Computed values

Task: estimate the rev-vdW-DF2 result for the band of the O-H stretch of OH bonded to Ga and In (one mode per cell) at the reacting site before the step O-H* + MoO2Cl2 → O-MoO2Cl* + HCl on amorphous InGaZnO4 with 6.9 OH/nm² (cell covering 1.2 square nanometres) (remark: not checked against measurements; one small patch, and a learned potential made the glass).
Answer: integrated IR absorption intensity per cell, polarised along the surface normal 11 km/mol

Task: estimate the r2SCAN result for BAs (F-43m) with Si on 1.56% of the As sites (5.7×10²⁰ cm⁻³) (periodic array of neutral dopants, at the undoped r2SCAN lattice, no spin-orbit coupling) (remark: not checked against measurements).
Answer: band velocity at the Fermi surface normalized to the undoped band's (corrected for the dopant array's band folding) 0.98, retained spectral weight (unfolded band, Fermi surface) 96 %, site-projected band weight on Si (Fermi surface) 2.0 % and contribution of the replaced host atom to the band at the Fermi surface before doping 0.9 %

Q: What does PBEsol on r2SCAN geometries give for dissolved Cd in ZrC (space group Fm-3m) (Δμ_i ≤ 0 and vacancy E_f ≥ 0 as the only bounds on the rich limits, no limits from other compounds) (remark: the same calculation in r2SCAN missed its lab check)?
A: The equilibrium activation energy for diffusion by the C vacancy mechanism, relative to its most stable site (Zr-rich limit) is 3.15 eV and the activation energy for C-vacancy-mediated diffusion at equilibrium under C-rich conditions, referenced to the most stable site is 4.11 eV.

Task: estimate the r2SCAN+rVV10 result for a (0001)-cut slab of B4 (wurtzite, P63mc) ZnO with 10 cationic layers and vacuum on both sides (2×2 slab, F⁻ on the positive side and H⁺ on the negative side, each at a coverage of 2 per 36 Å²) (remark: not checked against measurements).
Answer: surface stress f along the 6.46 Å cell axis (f > 0 for tension) 1.38 N/m, surface stress ⊥ 6.46 Å cell edge (+ tensile, − compressive) 1.28 N/m and shear surface stress along the 6.46 Å cell edge (absolute value) 0.08 N/m

Task: estimate the HSE06 result for B on Si's site with added H near the interface of Si4O5N2 on Si(001) (7.7 Å into the Si from interface 1) (remark: one site in one model; not checked against measurements).
Answer: BE w.r.t. interstitial H at 5.5 Å into Si (BE > 0 if bound, E_F = E_VBM of Si) 0.80 eV, energy required to move the bound H to an interstitial site 5.5 Å into the Si when the Fermi level lies at mid-gap of Si 0.80 eV and E_bind w.r.t. interstitial H lying 5.5 Å into the Si (ε_F = E_CBM of Si, positive if exothermic) 0.22 eV

Task: estimate the DD-PBE0 on HSE06 geometries result for Ga on Mg's site next to a vacancy of Mg in MgO (space group Fm-3m) (charge 0, spin 1/2, about Cs symmetry, nucleus: O with 5 Mg at 2.13 to 2.23 Å, with the most spin) (remark: HSE06, which gave the structure, may spread the hole too far).
Answer: a_iso(¹⁷O) -53.3 MHz, ¹⁷O anisotropic HFCC A_aniso (A∥ = A_iso + 2A_aniso) -124 MHz, nuclear quadrupole coupling constant of ¹⁷O -15.8 MHz and net spin within the atom's Voronoi cell 0.846 electrons

Task: estimate the DD-PBE0 on HSE06 geometries result for iron at an interstitial site in zinc-blende GaAs (charge +1, spin 3/2, about C3v symmetry, nucleus: Fe with 4 Ga at 2.56 to 2.62 Å and 6 As at 2.78 to 2.89 Å, part of the defect and with the most spin).
Answer: net spin within the atom's Voronoi cell 2.793 electrons

Q: What does r2SCAN+rVV10//rev-vdW-DF2 give for the reaction Ir(C2H4)2(Cp)* → Ir(C2H4)(Cp)* + C2H4* on Ir(211) precovered with 7.7 O per nm² (1.82 nm² of surface per periodic cell) (remark: the same calculation in rev-vdW-DF2 missed its lab check on clean surfaces' barriers; the clean surface was searched harder than the layer; it binds differently on the clean surface; the clean surface's value is doubtful)?
A: The ΔE_TS relative to the clean surface (gas-phase reference for both) is 3.91 eV.

Q: What does HSE06 give for near-interface W_Ga in an a-HfO2/a-InGa3Zn2O8 stack (4-coordinated site (all O) in amorphous InGa3Zn2O8, 0.9 Å away from interface 2) (remark: one site in one model)?
A: The total spin magnetization in charge state +3 is 0.00 Bohr magnetons, the closest-neighbor bond length of the W atom, to O, charge state +3 is 1.762 Å and the IAO atomic charge of W for the defect in charge state +3 is 2.04 e.

Q: What does ωB97M-V/C-PCM//B3LYP-D4 give for F⁻-mediated scission, with NH4⁺ present, of the Ge-Ge σ bond in Ge(GeH3)2(OH)-GeH3 in water (cluster model of germanium) (1 M pre-complexed etchant, +3 explicit H2O, direct reaction, no adduct formed) (remark: this method missed its lab check; ωB97M-V's barriers for Ge and SiGe are far above those from measured etch rates)?
A: The Gibbs free energy barrier at 25 °C (largest rise from the reactants or any preceding minimum) is 129.5 kJ mol⁻¹ and the lg(k/s⁻¹) per bond from Eyring theory at 25 °C and c(preassociated etchant) = 1 mol/L is -9.9.

Q: What does r2SCAN on r2SCAN+rVV10 geometries give for a Cl atom (bonded to Hf of the surface; accepting an H bond from O) of reacted SiMe2Cl2 (split into C2H6ClSi (on Hf and O) and Cl (on Hf)) on hydroxylated monoclinic HfO2(-111), with 2.3 terminal OH and 2.3 bridging OH per nm² (coverage 0.76 per nm²) (remark: other products may be lower)?
A: The Bader charge on Cl in the ground state is -0.69 e, the Bader atomic charge q(Cl) in the core-hole final state, hole charge counted is 0.05 e and the Bader electrons gained by the adsorbate upon core-hole creation (overestimates the charge transfer) is 0.22.

Q: What does PBEsol give for ZnS (space group F-43m) (under uniaxial tension along [100], all other stress components relaxed) (remark: the same calculation in r2SCAN missed its lab check; in r2SCAN an instability sets in before the peak)?
A: The ideal tensile strength σ_ideal at the first Cauchy stress maximum is 30.2 GPa.

Q: What does RPBE give for the cobalt–vacancy pair (Vac(Ni)–Co(Ni)) in Ni (space group Fm-3m) (ground-state configuration along the migration path) (remark: a rival form or path lies close; this method missed its lab check)?
A: The trace of the relaxation volume tensor is -3.9 Å^3.

Q: What does rev-vdW-DF2 give for MoO2Br2* → MoOBr2* + O* on Mo(321) precovered with 10.8 H/nm² (1.11 nm² of surface per periodic cell) (remark: this method missed its lab check on clean surfaces' barriers; it may split as it lands; a ligand has nearly left the adsorbed molecule; further bonds break past the saddle)?
A: The reaction barrier measured from the adsorbed reactant is 0.50 eV.

Task: estimate the HSE06 on r2SCAN geometries result for a Ga atom (bonded to 4 O; 3.59 Å from the defect) at an O vacancy holding one H (charge +1; as H on metal; the missing O was bonded to 3 Ga; nearest metals Ga at 1.8 Å, Ga at 2.2 Å, Ga at 2.3 Å, Ga at 3.1 Å and Ga at 3.6 Å) in Ga2O3 (amorphous) (remark: such values missed their lab check; a learned potential made the glass).
Answer: ⁷¹Ga C_Q 20.0 MHz

Q: What does r2SCAN give for Ga_Nb in a-NbN (avg. over sites) (remark: not checked against measurements; a learned potential made the glass; some hops differ from the host atom's; only 2 sites gave a value; sites were chosen for an easy hop of the host's atom)?
A: The vacancy binding energy, E_b, with a neighbouring Nb vacancy (positive if attractive) is 0.07 eV.

Task: estimate the HSE06 result for calcium replacing aluminum in normal spinel MgAl2O4 (Δμ_i = 0 for all elements, relative to the elemental phases) (remark: a lower state may be missing; not checked against measurements).
Answer: defect formation energy with E_F halfway between the VBM and CBM 2.66 eV, lowest-formation-energy charge state at midgap -1 e, formation energy at the VBM for charge state +1 5.09 eV, formation energy at the VBM for charge state 0 5.44 eV and formation energy at the VBM for charge state -1 6.25 eV

Q: What does r2SCAN give for Ga at the coincidence interface of Cu(111) with Ta-terminated WC-type TaN(0001) (one solute atom per 0.66 nm², matched at 4:3 surface cells, rotated by 30°, TaN strained by -0.6% and -0.6%) (remark: not checked against measurements; an idealized interface, with no sites tried inside the TaN)?
A: The ΔE_seg for the most stable segregation site, bulk Cu substitutional reference (negative = attractive) is -0.24 eV.

Task: estimate the HSE06 on r2SCAN geometries result for an In atom (bonded to 6 O at 2.05 to 2.40 Å) in amorphous phase of In-Ga-Zn-O with 3:2:1 cation stoichiometry (quenched structure 4, no defects) (remark: such values missed their lab check, which had only other elements; a learned potential made the glass).
Answer: indium-115 quadrupolar coupling C_Q -247 MHz

Task: estimate the one-shot HSE06 on r2SCAN+rVV10 orbitals and geometries result for a free-standing (001) film of 2 cation layers cut from α-PbO2-type (Pbcn) TiO2 (indexed on a 4.5 × 5.5 × 4.9 Å cell, bare) (remark: not checked against measurements; the film left that phase as it relaxed, and what it became depends on the search; these methods wrongly put other TiO2 phases below rutile).
Answer: energy above the bulk P42/mnm rutile phase 597.8 meV per cation

Q: What does rev-vdW-DF2 give for the elementary step CH3OH* + O* ⟶ CH3O* + OH* on O-precovered Ru(10-15) at 8.9 O per nm² (1.35 nm² of surface per periodic cell) (remark: not checked against measurements; the layer rearranges into a higher form than its reference, and a lower one may exist; the search may have missed a lower arrangement of the layer)?
A: The reaction energy with each species adsorbed separately is -0.32 eV.

Task: estimate the r2SCAN result for Tl-doped InAs (F-43m, 2.8×10²⁰ cm⁻³, 1.56% of In sites substituted) (regular array of uncharged dopant atoms, r2SCAN+rVV10-optimized cell of the undoped host, spin-orbit effects omitted) (remark: not checked against measurements).
Answer: E_V(doped) − E_V(undoped) with the host cores aligned 0.007 eV, valence-band-edge spectral weight after doping 100 %, percentage contribution of thallium to the valence band maximum (VBM) 0.5 %, E_C(doped) − E_C(undoped) with the host cores aligned -0.019 eV, CBM spectral weight 100 % and thallium character of the conduction band edge 1.2 %

Task: estimate the r2SCAN result for an O atom (bonded to 2 In and 2 Zn; to 1 In and 3 Zn without the defect; 2.50 Å from the defect) at an O vacancy (charge +2; the missing O was bonded to 1 In and 2 Zn; nearest metals In at 2.2 Å, Zn at 2.7 Å, Zn at 2.8 Å, Zn at 2.8 Å and Zn at 3.0 Å) in amorphous phase of In-Ga-Zn-O with 5:1:6 cation stoichiometry (remark: not checked against measurements; a learned potential made the glass; includes a lasting rearrangement of the glass; without the cell's charged background, about 0.2 eV higher per unit of positive charge; with the core hole its sign may differ).
Answer: initial-state contribution to the O 1s binding energy shift from the average over O atoms in the defect-free film 0.13 eV and ΔE_B(O 1s, initial state) with respect to the same site in the defect-free cell 0.20 eV

Q: What does PBEsol on HSE06 geometries give for Al on Ga's site next to Cd on Ga's site in wurtzite GaN (space group P63mc) (charge 0, spin 1/2, about Cs symmetry, nucleus: Al with 4 N at 1.85 to 1.91 Å, part of the defect, 3.38 Å from the atom with the most spin)?
A: The ²⁷Al quadrupolar coupling constant is -2.98 MHz and the net spin within the atom's Voronoi cell is 0.001 electrons.